DFT results

Compound & Symmetry & System & Functional & Remark & Result \\
\hline
nickel palladium antimonide Ni$_{3}$Pd$_{3}$Sb$_{2}$ & I$\bar{4}$m2, no. 119 & - & GGA-PBEsol & - & ρ 10.74 g cm⁻³; nearest-neighbor distance averaged over all atoms 2.654 Å; a 3.860 Å; c-axis lattice parameter 15.34 Å; mean distance d$_{avg}$ of the 12 nearest atoms from the Ni site 2.714 Å \\
CsLuC$_{2}$O$_{6}$ & C2/c, no. 15 & +1% uniaxial strain along [100] & PET-OMat-S (machine-learned potential) & - & atomic volume 15.9 Å3/atom \\
magnesium bismuth hydride Mg$_{3}$BiH$_{3}$ & Pm$\bar{3}$m, no. 221 & - & PET-MAD-S 1.6 (machine-learned potential) & without LO-TO splitting & highest phonon wavenumber at q = 0 (without LO–TO splitting) 616 cm⁻¹ \\
potassium lithium selenide K$_{5}$LiSe$_{3}$ & P$\bar{6}$2m, no. 189 & - & PBE+D3(BJ) & - & effective mass of electrons 0.30 m₀ \\
hcp Ru & P63/mmc & -1% biaxial strain in the (0001) plane & GGA-PBE & - & density of states N(E) averaged over approximately E$_{F}$ ± 0.2 eV 0.827 states/eV per atom; average electron speed at the Fermi level 6.405 10⁵ m/s; E(ε) − E(0) 5.959 meV atom⁻¹; average in-plane stress (tensile positive) -6.983 GPa \\
ruthenium chromium cobalt silicide RuCrCoSi & F$\bar{4}$3m, no. 216 & - & MACE-MPA-0 (machine-learned potential) & - & frequency of the lowest Γ-point optical mode (negative values denote imaginary frequencies) 192.7 cm⁻¹ \\
AgAlTe$_{2}$O$_{8}$ & P2/c, no. 13 & - & r²SCAN & - & density of states N(E) averaged over approximately E$_{F}$ ± 0.4 eV 0.162 states/eV per atom \\
In$_{6}$PAs$_{4}$Sb & R3, no. 146 & +1% uniaxial strain along [1-100], other dimensions held & GGA-PBE & - & E(ε) − E(0) 0.596 meV atom⁻¹; applied uniaxial stress (σ > 0 for tension) 0.787 GPa \\
Cu$_{2}$OSe & C2, no. 5 & - & r²SCAN & doubtful: it includes the strain energy of another functional's geometry & E$_{f}$ -0.33 eV atom⁻¹ \\
1H-CaAlSi & P$\bar{6}$m2, no. 187 & +0.5% biaxial strain in the (0001) plane & r²SCAN & - & atomic volume 22.6 Å3/atom \\
MnPS$_{3}$ & C2/m, no. 12 & - & rVV10 & not the ground state & magnetic moment per atom 1.00 Bohr magnetons per atom \\
lithium nickel molybdenum oxide LiNiMo$_{2}$O$_{8}$ & C2/c, no. 15 & - & r²SCAN & - & max. atomic spin moment m$_{s}$ 1.830 μB \\